When a surface Co atom (bonded to 7 Si, and to Si of the adsorbate; 0.4 Å below the adsorbate-free surface's top heavy atom) beside intact adsorbed SiH2(NEt2)2 on adsorbate-free (111) surface of CoSi$_{2}$ with Si/Co/Si as its top three atomic layers (surface coverage 0.91 nm⁻²) is calculated with PBEsol ΔSCF on r²SCAN+rVV10 geometries (remark: its lab check passed, but had no case like this; partly dissociated, with a bond stretched by over 18%; at best metastable, as a reacted form is lower), the Co 2p3/2 CLS relative to the substrate component is 0.07 eV.
We ran r²SCAN ΔSCF on r²SCAN+rVV10 geometries on a surface Co atom (bonded to H and 9 Co, and to C of the adsorbate; 0.1 Å above the adsorbate-free surface's top heavy atom) beside reacted RuCp2 (split into C10H9Ru (on Co) and H (on Co)) on bare Co(0001) slab (surface coverage 1.19 nm⁻²) (remark: its lab check passed, but had no case like this; other products may be lower; about the mean of a spin-split line) and found that its Co 2p3/2 CLS relative to the substrate component is -0.12 eV, its initial-state component of the Co 2p3/2 binding energy shift with respect to the substrate line is -0.10 eV and its core-hole screening contribution to the Co 2p3/2 BE shift relative to the substrate signal is -0.02 eV.